{"compound": "ferroelectric LiTaO3", "space_group": "R3c", "system": "Se dopant on an O site", "method": "r²SCAN", "Bader charge of the Se atom in charge state +4 [e]": 0.96, "Bader charge of the Se atom in charge state +2 [e]": -0.06, "Bader charge of the Se atom in charge state 0 [e]": -1.02}